We ran TASK on CrAl(110) [Imma, orthorhombic] (8.6 Å film) (remark: doubtful) and found that its work function is 4.25 eV.
When TlCuHfS$_3$ [Cmcm, orthorhombic] is calculated with HSE06, the calculated energy band gap is 1.79 eV.